Calculated properties

Formula  Space group  Case  Theory  Result  measured
TiSi3  Imma  -  r²SCAN  ρ 3.52 g/cm3; energy above the lowest-energy combination of other phases 56 meV atom⁻¹; cohesive energy (E_coh) 5.03 eV/atom; electronic density of states at the Fermi level N(E_F) 0.22 per eV per atom  -
LaMnN2  C2  -  r²SCAN  ρ 6.20 g/cm3; energy above the lowest-energy combination of other phases 19 meV atom⁻¹; cohesive energy (E_coh) 5.31 eV/atom  -
Cu2NiIn  C2/m  non-spin-polarized  r²SCAN  ρ 8.84 g/cm3; cohesive energy (E_coh) 3.80 eV/atom; electronic density of states at the Fermi level N(E_F) 0.385 per eV per atom  -
NbInSn  Fddd  -  r²SCAN  ρ 7.71 g/cm3; energy above the lowest-energy combination of other phases 83 meV atom⁻¹; cohesive energy (E_coh) 4.08 eV/atom; electronic density of states at the Fermi level N(E_F) 0.43 per eV per atom  -
Cu2Pd3Te4  P-3m1  -  r2SCAN+rVV10  ρ 8.58 g/cm3; energy above the lowest-energy combination of other phases 27 meV atom⁻¹; electronic density of states at the Fermi level N(E_F) 0.37 per eV per atom  -
Ag2AlBO4  Pca21  -  r²SCAN  ρ 6.04 g/cm3; energy above the lowest-energy combination of other phases 83 meV atom⁻¹; cohesive energy (E_coh) 5.21 eV/atom  -
Zr2IrPtGeAs  P21/m  -  r2SCAN+D4  ρ 11.84 g/cm3; electronic density of states at the Fermi level N(E_F) 0.104 per eV per atom  -
NbRuWTe6  P-1  -  r2SCAN+rVV10  ρ 8.06 g/cm3; energy above the lowest-energy combination of other phases 23 meV atom⁻¹; cohesive energy (E_coh) 4.43 eV/atom; electronic density of states at the Fermi level N(E_F) 0.20 per eV per atom  -
NiFe3O5F  C2  -  r2SCAN+U  ρ 5.26 g/cm3; energy above the lowest-energy combination of other phases 29 meV atom⁻¹  -
YCr2Se4  I41/amd  -  r²SCAN  ρ 5.43 g/cm3; energy above the lowest-energy combination of other phases 131 meV atom⁻¹; cohesive energy (E_coh) 4.20 eV/atom; electronic density of states at the Fermi level N(E_F) 0.62 per eV per atom  -
PbSc2Se4  Pnma  -  r2SCAN+rVV10  ρ 5.97 g/cm3; energy above the lowest-energy combination of other phases 5 meV atom⁻¹; cohesive energy (E_coh) 4.79 eV/atom  PbSc2Se4 (orthorhombic): density = 5.9808 g/cm³ (calculated from lattice parameters, X-ray diffraction)
ZnZrN  I4/mmm  -  r²SCAN  ρ 6.57 g/cm3; energy above the lowest-energy combination of other phases 346 meV atom⁻¹; cohesive energy (E_coh) 4.94 eV/atom; electronic density of states at the Fermi level N(E_F) 0.40 per eV per atom  -
Ag(BF4)F  P4/n  -  r²SCAN  ρ 4.02 g/cm3; energy above the lowest-energy combination of other phases -36 meV atom⁻¹; cohesive energy (E_coh) 4.21 eV/atom  -
Ba2RuO6  Amm2  -  r²SCAN  ρ 5.84 g/cm3; energy above the lowest-energy combination of other phases 52 meV atom⁻¹; cohesive energy (E_coh) 4.93 eV/atom; electronic density of states at the Fermi level N(E_F) 0.23 per eV per atom  -
Ge3MoO6  P312  -  r2SCAN+U  ρ 4.95 g/cm3; energy above the lowest-energy combination of other phases 172 meV atom⁻¹  -
SrV3Si2  C2/m  -  r²SCAN  ρ 4.08 g/cm3; energy above the lowest-energy combination of other phases 108 meV atom⁻¹; cohesive energy (E_coh) 4.64 eV/atom; electronic density of states at the Fermi level N(E_F) 0.61 per eV per atom  -